Calculated properties

formula; space group; system; functional; remark; result
amorphous indium-zinc oxide (1:5 In:Zn); -; "Zn atom (neighbours O at 1.88, 2.03 and 2.20 Å; H at 1.56 Å; nearest metal Zn at 2.59 Å; 1.56 Å from the defect) at an O vacancy holding one H (charge -1; as H on metal; the missing O was bonded to 1 In and 3 Zn; nearest metals Zn at 1.6 Å, Zn at 1.9 Å, In at 2.1 Å, Zn at 2.5 Å and Zn at 3.1 Å)"; LAK ΔSCF on r2SCAN geometries; "not checked against measurements; a learned potential made the glass; it may ionize in a larger cell; metals trap two of the electrons, and in HSE06 such forms are almost never as stable as charge +1; without the cell's charged background, about 0.2 eV higher per unit of positive charge"; core-level Zn 2p binding-energy shift (relative to its element's mean in the defect-free film) 0.19 eV
clean Rh(111) surface; -; "band of the bend of OH bonded to three Rh (mixed with the antisymmetric Rh-O stretch of OH bonded to three Rh; 2 modes per cell) at the reacting site after the step H2O → OH* + H* (H2O dissociates at a bond to H), 1.0 nm² cell"; rev-vdW-DF2; "not checked against measurements; the product may have lower forms"; infrared intensity (per cell, field normal to the surface) 0.0 km/mol
wurtzite ZnS with 41.7% Cd on the cation sublattice; -; stress-free, one quasi-random Zn28Cd20S48 cell, lowest unconstrained path found for polarization reversal in 48 formula units; r2SCAN+rVV10; -; "volume per cation site (at the transition state) 44.26 Å³; c/a ratio (at the transition state) 1.644; calculated band gap (at the transition state) 2.14 eV"
gallium mononitride; -; Zn(Ga)–B(Ga) complex, charge 0, spin 1/2, about C1 symmetry, nucleus: Ga with 4 N at 1.94 to 1.96 Å, 3.5 Å from the atom with the most spin; DD-PBE0 on HSE06 geometries; -; "quadrupole coupling eQVzz/h of ⁶⁹Ga 3.65 MHz; net spin on the atom (in its Voronoi cell) -0.002 electrons"
A-lanthanum sesquioxide; -; Si(i) center, with the pure elements as reservoirs; HSE06 hybrid DFT; "a lower state may be missing; not checked against measurements"; formation energy with Fermi level in mid gap -0.39 eV
GeH4 on a Ge(100)-(2×1) slab whose dimer atoms each carry one H; -; coverage 0.78 per nm², intact; RPBE-D3//r2SCAN+rVV10; not checked against measurements; adsorption energy (negative if bound) -0.20 eV
α-cristobalite SiO2(101) with 4.9 F per nm², then modified (O replaced by 2 F: 0.6 per nm²); -; recoil ejection of Si from the surface, kick along the outward normal to the Si atom and not to its ligands, which has 2 Si-O and 2 Si-F bonds to the surface or its ligands and lies 1.00 Å below the highest atom, 1.63 nm² cell at 0 K; PBEsol on r2SCAN geometries; not checked against measurements; frozen-atom removal energy (to take neutral Si far away with every atom frozen) 23.21 eV
transition state for O diffusion into Sc-terminated ScSi(010); -; axes c < a < b, 1.7 O atoms/nm², between its most stable site on the surface and that up to 2.15 Å deep; rev-vdW-DF2; run without spin, though it may be magnetic; "largest displacement of a host atom 1.29 Å; strain energy of the host lattice 1.43 eV"
vanadium(IV) carbide; Fm-3m, cubic; in tension along [111], other stresses relaxed; DFT (PBEsol); -; "true tensile stress (at 1% tensile strain) 4.87 GPa; true tensile stress (at 2.5% tensile strain) 12.1 GPa; true tensile stress (at 5% tensile strain) 23.7 GPa; true tensile stress (at 7.5% tensile strain) 34.4 GPa"
NH2NH adsorbed on Ru(10-15) precovered with 1.8 acac per nm²; -; 1.69 nm² cell, acac: acetylacetonate; rev-vdW-DF2; this method missed its lab check on clean surfaces; formation energy (against NH3(g) and H2(g)) -0.19 eV
BN; F-43m; C on B's site next to Mg on B's site, charge -1, spin 1/2, about C1 symmetry, nucleus: Mg with 4 N at 1.82 to 1.84 Å, part of the defect, 2.61 Å from the atom with the most spin; r2SCAN on HSE06 geometries; "this charge is never the stable one; the isotropic part lacks core polarization"; "isotropic ²⁵Mg hyperfine coupling a -1.27 MHz; axial ²⁵Mg hyperfine coupling b (A∥ = a + 2b) -0.33 MHz"
Y/Al co-doped CaTiO3 perovskite (1 Y replacing Ca and 1 Al replacing Ti per 8 f.u.); -; one quasi-random cell, stress-free, space group P1, pseudocubic axes a ≤ b ≤ c; DFT (PBEsol); "not checked against measurements; the perovskite cell's tilts and polarity may come from its cation order"; "mean bond angle at the anions that join octahedra 153.3 degrees; largest deviation of a cell angle from 90° 1.2 degrees"
HfCp(NMe2)3 adsorbed on Si(111), with one Cl on each top Si atom; -; coverage 0.87 per nm², intact; r2SCAN+rVV10; the gap nearly closes, so it's sensitive to the cell and method; "net Bader charge on the adsorbate 0.04 e; vacuum level shift on adsorption -0.11 eV"
bare Al(111); -; adsorbed product of the step CoCp(CO)2 → Co(C5H5)(CO)* + CO*, coverage 0.91 per nm²; r2SCAN on r2SCAN+rVV10 geometries; the product may have lower forms; work function with the adsorbate 3.68 eV
zinc-blende SiGe; -; V(Si)–B(Si) complex, an ordered alloy, net spin 0 μB at charge +1 and 1 μB at charge 0; HSE06 + one-dimensional multiphonon theory; "the same atoms are lower as another defect; the carrier changes its orbital on the way; such values missed their lab check badly, and real capture can be far faster"; "direct multiphonon capture cross-section at 300 K (hole capture at charge 0) 3.3e-14 cm²; direct multiphonon capture cross-section at 150 K (hole capture at charge 0) 6.3e-14 cm²; direct multiphonon capture cross-section at 450 K (hole capture at charge 0) 2.3e-14 cm²; direct multiphonon capture coefficient at 300 K (hole capture at charge 0) 5.8e-07 cm³/s; activation energy of the capture cross-section near 300 K (hole capture at charge 0) -0.02 eV"
one He atom on free-standing monolayer h-BN with a triangular nine-atom hole (six B and three N) whose 9 rim atoms each carry one H; -; at the transition state for passing through; r2SCAN+rVV10; -; widening of the opening (mean in-plane move of the nearest H atoms away from the guest) 0.02 Å
amorphous InGaZnO4 cooled from the melt at 3 K/ps; -; "Ga atom (bonded to 4 O; 3.96 Å from the defect) at interstitial H (charge -1; as H on metal; nearest metals Zn at 1.6 Å, Ga at 1.7 Å, Zn at 3.0 Å, Ga at 3.2 Å and In at 3.3 Å)"; HSE06 on r2SCAN geometries; "such values missed their lab check; a learned potential made the glass; usually not the lowest form at this charge"; quadrupole coupling C_Q of ⁷¹Ga 13.5 MHz
amorphous In-Ga-Zn oxide (In:Ga:Zn = 3:1:1); -; "Zn atom (neighbours O at 1.91, 1.99 and 2.00 Å; H at 1.62 Å; nearest metal In at 3.01 Å; 1.62 Å from the defect) at an O vacancy with one H 3.9 Å away (charge -1; as H on metal; the missing O was bonded to 2 In and 1 Zn; the metals nearest to the vacant site are Ga at 1.1 Å, Zn at 1.8 Å, Zn at 2.0 Å, In at 3.3 Å and Zn at 3.4 Å)"; LAK on r2SCAN geometries; "such values missed their lab check; a learned potential made the glass; it may ionize in a larger cell; metals trap two of the electrons, and in HSE06 such forms are almost never as stable as charge +1"; "quadrupole coupling C_Q of ⁶⁷Zn 15.8 MHz; field-gradient asymmetry η 0.49"
gaseous CrO(OH)Cl2I; -; -; r2SCAN-D4//ωB97X-D3(BJ); "the singlet is spin-contaminated, so the true gap may be twice this; hybrids probably favor this open-shell state too much"; energy of the singlet relative to the triplet 0.6 kJ/mol
a bilayer of BiTeBr (Te-Bi-Br from the bottom) sliding from AbC AcB to AbC BaC stacking; -; sites lettered from the bottom, anions in capitals; r2SCAN+rVV10; -; lattice constant (fixed at the lone layer's) 4.276 Å
isolated In adatom on fully H-terminated diamond(111), one H per top C atom; -; -; HSE06+D3(BJ)//r2SCAN+rVV10; the same calculation in r2SCAN+rVV10 missed its lab check on metal adatoms; adsorption energy from the free atom (negative if bound) -0.444 eV
bilayer of ZrSSe (S-Zr-Se from the bottom) with its upper layer shifted 7/12 of the cell's long diagonal from AbC CaB stacking; -; sites lettered from the bottom, anions in capitals, AbC AbC is at 1/3; r2SCAN+rVV10; not checked against measurements; "energy relative to AbC AbC stacking 26.86 meV per unit cell; interlayer spacing between the facing atomic planes 3.216 Å; electrostatic potential step (vacuum above minus below) -157.8 mV"
InAlP2 (P-4m2) with Cd on 12.5% of the In sites (1.4×10²¹ cm⁻³); -; ordered alloy, periodic array of neutral dopants, at the undoped r2SCAN lattice, no spin-orbit coupling; r2SCAN meta-GGA; the same calculation in HSE06 missed its lab check; "calculated change in the band gap (undoped host with as many holes in jellium) 0.054 eV; optical effective mass (undoped host with as many holes in jellium) 0.702 m_e; unscreened plasma energy (undoped host with as many holes in jellium) 1.63 eV"
aqueous complexation reaction [Au(C2H3N3)(H2O)3]3+ + C2H3N3 = [Au(C2H3N3)2(H2O)2]3+ + H2O; -; ligand, in any protonation state: 1,2,4-triazole; PBE0-D3(BJ)/SMD//B3LYP-D4 with 12 explicit outer waters; "the same calculation in ωB97M-V/SMD missed its lab check; the method's mean absolute error on like measurements is 3.3 log units"; log10 of the binding constant at 25 °C 8.8
cleavage of the Si–O bond by H3PO4 in water for the Si(OSiH3)(OH)2-OSiH3 cluster model of SiO2; -; 4 further explicit waters, etchant at 1 mol/L, associative path; ωB97M-V/SMD//B3LYP-D4; this method missed its lab check; "gas-phase electronic part of the Gibbs energy barrier at 25 °C 7.6 kJ/mol; continuum solvation part of the Gibbs energy barrier at 25 °C -17.5 kJ/mol; zero-point part of the Gibbs energy barrier at 25 °C 14.9 kJ/mol; thermal enthalpy part of the Gibbs energy barrier at 25 °C -2.7 kJ/mol; entropic (-TΔS) part of the Gibbs energy barrier at 25 °C 65.4 kJ/mol"
reaction 2 WOCl4(g) + 3/2 Si2H6(g) → W(s) + WO2Cl2(g) + 3 SiCl2(g) + 9/2 H2(g); -; -; CCSD(T) with measured sublimation enthalpies; -; reaction enthalpy at 298 K 0.42 eV
clean (110)-oriented InP surface; -; "W atom (in F5W; bonded to 5 F, and to P of the surface) of the adsorbed product of the step WF6 → WF5* + F*, coverage 0.68 per nm²"; r2SCAN ΔSCF on r2SCAN+rVV10 geometries; "its lab check passed, but had no case like this; its calibration, in a metal, may not carry over; the product may have lower forms; less sure, as electrons probably drifted into a level that the hole pulls down; less sure for a transition metal in a compound"; core-level W 4f7/2 binding energy (from the vacuum level of the adsorbate-free surface, calibrated to one measured line) 40.30 eV
ferroelectric lithium metaniobate; -; Cd(Li) center, in the growth that favours it most, with chemical potentials relative to the elements of 0 eV for Cd and -2.25 eV for Li; r2SCAN with HSE06 band edges; not checked against measurements; "formation energy with Fermi level at valence band top (charge +1) -2.98 eV; formation energy with Fermi level in mid gap -0.47 eV"
the reactant complex of the gas-phase protolysis ScBr3 + PH3 → Sc(PH2)Br2 + HBr; -; singlet; PW6B95-D3(BJ)//ωB97X-D3(BJ); not checked against measurements; enthalpy at 298 K relative to the separated reactants -91.0 kJ/mol
titanium; P63/mmc, hexagonal; Ar interstitial migration, in the slowest direction, along [001]; r2SCAN + harmonic transition-state theory; "not checked against measurements; most of the impurity would be trapped at vacancies, so a measured diffusivity would be lower"; "log10 of the diffusivity in m²/s (100 °C) -19.9; log10 of the diffusivity in m²/s (400 °C) -13.6; log10 of the diffusivity in m²/s (800 °C) -10.7; activation energy of diffusion (Arrhenius slope at 400 °C) 1.04 eV; log10 of the diffusion prefactor D0 in m²/s (400 °C) -5.8"
gas-phase ligand exchange AlH(CH3CH(CH3)O)(CH3) + BH3 → AlH2(CH3CH(CH3)O) + BH2CH3; -; -; r2SCAN-D4//ωB97X-D3(BJ); not checked against measurements; reaction enthalpy at 298 K -10.0 kJ/mol
decomposition of CH3CH2I* to C2H5* + I* on the (110) surface of molybdenum precovered with ethylbenzene at 1.7 molecules per square nanometer; -; 1.75 nm² cell, PhEt: ethylbenzene; rev-vdW-DF2; "a structure isn't fully relaxed; the search may have missed a lower arrangement of the layer"; "C-I distance in the transition state (breaking bond) 3.00 Å; magnitude of the transition state's imaginary frequency (rigid slab) 237 cm-1; net Bader charge on the adsorbate in the transition state -0.50 e; zero-point correction to the forward barrier -0.09 eV"